Computed values

compound; symmetry; case; theory; remark; result; experimental value
tetragonal rutile SnO2; -; In-H pair (In(Sn)–H(i)), charge state 0; r2SCAN meta-GGA; such values missed their lab check; "O 1s XPS binding energy shift from the pristine host (initial-state approximation, one atom 1.2 Å away from the defect center) 1.47 eV; O 1s XPS binding energy shift from the pristine host (initial-state approximation, one atom 1.8 Å away from the defect center) -0.34 eV; O 1s XPS binding energy shift from the pristine host (initial-state approximation, one atom 2.3 Å away from the defect center) -0.22 eV; O 1s XPS binding energy shift from the pristine host (initial-state approximation, one atom 2.6 Å away from the defect center) -0.48 eV; O 1s binding energy shift from the defect-free crystal in the initial-state approximation, for one atom 2.9 Å from the defect centre (lower value of 2 site types at this distance) -0.33 eV; average initial-state O 1s core-level shift (CLS, binding-energy scale) from pristine bulk for 2 atoms in the shell 2.9 Å from the defect center, higher in value of the shell's 2 environments 0.04 eV"; -
WSi2; I4/mmm; free-standing 0.77 nm diameter [001] nanowire, 27 atoms per repeat, as W9Si18; PBEsol on rescaled r²SCAN geometries; "this method missed its lab check on elements' work functions; run without spin, though it may be magnetic"; work function 4.64 eV; -
gaseous AlH3(py); -; name: trihydrido(pyridine)aluminium; CCSD(T)//ωB97X-D3(BJ); not checked against measurements; "vertical ionisation energy (VIE) 9.58 eV; adiabatic ionisation energy 8.41 eV; vertical EA 0.35 eV; EA_ad 0.82 eV; vertical electron detachment energy of the anion 1.02 eV"; -
amorphous In-Ga oxide (In:Ga = 1:2); -; "O vacancy (charge +1; the missing O was bonded to 1 In and 2 Ga; nearest metals Ga at 1.7 Å, In at 1.9 Å, Ga at 2.3 Å, In at 2.7 Å and Ga at 3.5 Å)"; HSE06 on r²SCAN geometries; "not checked against measurements; a learned potential made the glass; this form is never the stable one in HSE06"; "overall ESR hyperfine broadening from In, Ga and H nuclei (standard deviation σ) 141.0 mT; overall ESR hyperfine broadening from In, Ga and H nuclei (standard deviation σ, single dominant nucleus excluded) 89.5 mT; spin participation ratio (as a fraction of a cell of about 180 atoms) 0.034"; -
Pd5GaAs; P4/mmm; r2SCAN structure; DFT (PBEsol); -; "specific Sharvin conductance, (001) plane 0.220 ×10¹⁵ S/m²; specific Sharvin conductance, (100) plane 0.177 ×10¹⁵ S/m²; specific Sharvin conductance, (110) plane 0.184 ×10¹⁵ S/m²; specific Sharvin conductance, (101) plane 0.187 ×10¹⁵ S/m²; specific Sharvin conductance, (111) plane 0.184 ×10¹⁵ S/m²"; -
the gas-phase dissociative electron attachment e⁻ + MoMeCl3 → MoCl3⁻ + CH3; -; -; PBE0-D3(BJ)//ωB97X-D3(BJ); not checked against measurements; 0 K thermochemical threshold energy -0.13 eV; -
W; Pm-3n; H migration by the interstitial mechanism; RPBE on rescaled r²SCAN geometries; the same calculation in r2SCAN missed its lab check on activation energies; "E_m (3D diffusion, without ZPE) 0.27 eV; ZPE-corrected 3D migration barrier (ZPE from r2SCAN) 0.25 eV"; -
gas-phase reaction Si(OiPr)4 + H2S → Si(OiPr)3(SH) + iPrOH; -; -; ωB97M-V//PBE0-D3(BJ); "not checked against measurements; the barrier from the reactants' complex may be much higher"; "H_TS − ΣH(separated reactants) at 298 K, one step 120.9 kJ/mol; Δ‡G (one step, 298 K, 1 bar, from separated reactants) 172 kJ/mol; Δ‡G (one step, 500 K, 1 bar, from separated reactants) 206 kJ/mol; Δ‡G (one step, 700 K, 1 bar, from separated reactants) 239 kJ/mol"; -
4-atom Co cluster on bare β-Si3N4(0001); -; unreacted with the surface; HSE06+D3(BJ)//r²SCAN+rVV10; "the same calculation in r2SCAN+rVV10 missed its lab check; an atom lies within the surface; the program warned about an electronic state; the surface is metastable, as it has a lower form"; energy of the heaped or upright form less the flat-lying form 0.16 eV; -
nitrogen on the oxygen site near the interface of a-HfO2 on a-InGaZn4O7; -; 0.5 Å into the a-InGaZn4O7 from interface 1; HSE06 hybrid DFT; "one site in one model; the glass itself may hold the carrier; its depth differs with its charge; this method missed its lab check"; thermodynamic charge-state transition energy (+2/+1) measured from the valence band top of amorphous InGaZn4O7 1.56 eV; -
lone rhenium atom on a free-standing one-layer 1H-MoS2 membrane with a top-side S vacancy dimer; -; binding site reached from above the sheet; r²SCAN+rVV10; -; "Bader charge of Re 0.19 e; Hirshfeld spin moment of Re 0.91 μ_B; N↑ − N↓ 1 μ_B; closest Re–Mo distance 2.34 Å; closest Re–S distance 2.40 Å"; -
CHC overlayer on CoAl(110) with both Al and Co exposed; -; lateral cell area: 0.91 nm²; rev-vdW-DF2; at best metastable in rev-vdW-DF2; "surface work function at 9.9 adsorbates/nm² 3.80 eV; mean net charge per adsorbate from Bader analysis, coverage 9.9 per nm² -0.99 e"; -
aqueous conversion of [Hf(H2PO2)(OH)3(H2O)2] (distorted octahedral, singlet, ligand bound by 1 O) to [Hf(H2PO2)(OH)3(H2O)] (trigonal bipyramidal, singlet, ligand bound by 1 O); -; "balanced by liquid water; ligand, in any protonation state: hypophosphite"; ωB97M-V/SMD//B3LYP-D4 with no outer waters; not checked against measurements; ΔG⦵ at 25 °C 21.2 kJ/mol; -
gas-phase dissociation CH2FCH=CH2 → C2H3 + CH2F; -; parent molecule: 3-fluoropropene; PBE0-D3(BJ)//ωB97X-D3(BJ); not checked against measurements; D_0 4.22 eV; -
the bcc W(110) / 4 atomic planes of Mo2N (fcc metal with ordered N in half of its octahedral holes)(001) / bcc W(110) junction; -; listed from the bottom up, matched at 8:3:8 surface cells, strained by up to 2.7%, each crystal's close-packed rows turned from the last one's by 8° then 8°; r2SCAN meta-GGA; "an idealized interface; a layer is distorted or partly rebuilt"; "net charge per unit area of the bottom W from Bader analysis 1.4 e/nm²; Mo2N net Bader charge per unit interface area -2.7 e/nm²; net sheet charge density of the upper W (Bader partitioning) 1.4 e/nm²"; -
a-InGaZnO4 cooled at a rate of 270 × 10¹² K/s; -; O atom (bonded to 1 Ga and 2 Zn at 1.80 to 1.97 Å), quenched structure 8, no defects; HSE06 on r²SCAN geometries; "such values missed their lab check; a learned potential made the glass"; ¹⁷O quadrupole coupling C_Q (eQV_zz/h) 4.71 MHz; -
brookite (TiO2); -; -; optB88-vdW//rev-vdW-DF2; on a k-mesh that can miss the band edges; computed band gap 2.3 eV; band gap = 3.2 eV (brookite)
clean monoclinic HfO2(001) slab; -; -; HSE06 ΔSCF on r²SCAN+rVV10 geometries; "its lab check passed, but had no case like this; the surface is metastable, as it has a lower form"; BE(O 1s) relative to E_vac for interior atoms ~5 Å beneath the surface (single-line experimental calibration) 536.04 eV; -
MoSi2; I4/mmm; substitutional Zr impurity at the Si site; r²SCAN + defect scattering theory; "not checked against measurements; only the initial slope, as a whole at.% may add far less"; "Δρ_0,avg/c in the dilute limit 19.4 μΩ cm per at.%; specific residual resistivity along the a axis (dilute limit) 13.1 μΩ cm per at.%; c-axis residual resistivity per atomic percent in the dilute limit 32.1 μΩ cm per at.%"; -
F-terminated β-Ga2O3(010) (11.6 F/nm²); -; reaction Ga* + 3 F* + CH4(g) → Ga vacancy + GaF2(CH3)(g) + HF(g) at a top Ga atom (originally bonded to 3 F and 2 O), A = 1.37 nm² per surface cell; RPBE//r²SCAN+rVV10; "r2SCAN+rVV10 missed its lab check on which materials etch; the surface is metastable, as it has a lower form"; overall ΔE per removed atom 2.71 eV; -
ZrVP; Pnma; r2SCAN structure, axes b < a < c; r2SCAN meta-GGA; -; ⟨v_F⟩ 3.39 ×10⁵ m/s; -
reaction CH3CH(CH2)NCHCNC(CH2)CH3(a) → CH3CH(CH2)NCHCNC(CH2)CH2(a) + H(a) on δ-Ni2Si(100), Ni termination, b < a < c axis convention; -; -; rev-vdW-DF2; not checked against measurements; reaction energy for separately adsorbed reactants and products 0.32 eV; -
diamond cubic Si; Fd-3m; Al-Au pair (Al(Si)–Au(Si)), charge +1, spin 1/2, about Cs symmetry, nucleus: Si with 3 Si at 2.34 to 2.36 Å and 1 Al at 2.42 Å, 6.13 Å from the atom with the most spin; r²SCAN on HSE06 geometries; -; ∫(ρ↑ − ρ↓) dV over the atom's Voronoi cell 0.039 electrons; -
Al at the Σ3 (110) twist grain boundary in bcc Mo; -; 1.19 solute atoms per nm²; RPBE; "the same calculation in r2SCAN missed its lab check; the solute's site lies off the boundary plane"; E_seg at the most stable site (reference: most stable site in bulk Mo, negative = bound) 0.03 eV; -